{"formula": "amorphous InGaZnO4", "case": "Zn atom (bonded to 4 O at 1.91 to 2.03 Å), defect-free quenched configuration #6", "xc": "DFT-r2SCAN", "remark": "such values missed their lab check; a learned potential made the glass", "⁶⁷Zn quadrupolar coupling constant C_Q [MHz]": 20.4, "η (EFG)": 0.85}